Task: estimate the GGA-PBEsol result for monoclinic HfMo2N3 [C2/m, no. 12] (C2/m chemical order, 50% hetero-pairs).
Answer: mean density of states in a window of roughly ±0.4 eV centred on E_F 0.298 states/eV per atom and E_rel (reference: C2/m ordering, 33% unlike pairs) -29.94 meV atom⁻¹

Q: What does PW91 give for orthorhombic BaSi6 [Cmcm, no. 63]?
A: The mean density of states in a window of roughly ±0.4 eV centred on E_F is 0.302 states/eV per atom.

Task: estimate the AM05 result for tetragonal RuFe2Pd [P4/mmm, no. 123] (remark: doubtful).
Answer: mean density of states in a window of roughly ±0.4 eV centred on E_F 1.260 states/eV per atom and maximum local spin moment 2.787 Bohr magnetons

Task: estimate the AM05 result for hexagonal Ta2NbN3 [P-62m, no. 189].
Answer: mean density of states in a window of roughly ±0.4 eV centred on E_F 0.081 states/eV per atom

Q: What does DFT-LDA give for TiMoTe4 [P21/m] (+1.5% biaxial strain in the (001) plane)?
A: The mean density of states in a window of roughly ±0.4 eV centred on E_F is 0.468 states/eV per atom, the E_strain is 4.793 meV atom⁻¹ and the average in-plane stress (tensile positive) is 2.054 GPa.

Q: What does PW91 give for orthorhombic YScTa2Ga4As4 [C222, no. 21] (uniaxial strain ∥ [100]: +2%, transverse dimensions constant)?
A: The mean density of states in a window of roughly ±0.4 eV centred on E_F is 0.446 states/eV per atom.

Task: estimate the r²SCAN result for hexagonal SnFe3Ge2 [P-6m2, no. 187] (FM state).
Answer: mean density of states in a window of roughly ±0.4 eV centred on E_F 0.519 states/eV per atom, spin polarisation near the Fermi level -6.91 % and maximum local spin moment 2.338 Bohr magnetons

Task: estimate the GGA-PBEsol result for rhombohedral CaMg4Sc [R3m, no. 160] (using the CaMg4Nd cell parameters).
Answer: mean density of states in a window of roughly ±0.4 eV centred on E_F 1.005 states/eV per atom